AlTaO$_4$ (aluminum tantalate) (P2$_1$/c); r2SCAN; electron DOS mass m$_{de}$ 2.3 m0; effective density of states in the conduction band at room temperature 8.6e+19 cm^-3; energy distance from the lowest conduction band to the next 0.15 eV; effective hole mass 2.4 m0; density of states effective mass of holes 2.8 m0; N$_V$ (300 K) 1.2e+20 cm^-3